{"compound": "Ti2Sr2Ba2Te7Se", "space_group": "P1, No. 1", "method": "PBEsol", "lowest ω_opt(Γ) (< 0 if imaginary) [cm^-1]": 26.71}
{"compound": "AsFCl2", "space_group": "Cm", "system": "at 4.5 GPa", "method": "r2SCAN+D3(BJ)", "lowest ω_opt(Γ) (< 0 if imaginary) [cm^-1]": 91.73}